First-principles data

compound; space group; method; result
Ti₂CuBi₃; P4̄m2; HSE06 hybrid DFT; largest sphere-integrated Ti moment magnitude 0.57 μ_B
Rb₂FeBr₄; P1̄; HSE06 hybrid DFT; largest sphere-integrated Fe moment magnitude 3.53 μ_B